First-principles data

PBE run on NbP in I41md, -2% biaxial strain in the (001) plane finished: cell volume per atom = 16 Å³/atom